Within PBE, YOs3B2 [P6/mmm, #191] is found to have a bulk modulus of 258 GPa.

Within r2SCANh, Sr2MgMn2P2O2 [I4/mmm, #139] is found to have a volume of 17.0 Å³ per atom.

TaMn4Co10Ge5 [I4/m, #87] was studied in r2SCAN, where its density equals 9.41 g/cm³, its energy above competing phases equals 54 meV/atom, its cohesive energy equals 4.61 eV/atom and its states at Fermi level equals 0.20 per eV per atom.

beryllium aluminate (BeAl2O4) [Pnma, #62] was studied in r2SCAN, where its net moment equals 0.00 μB per atom.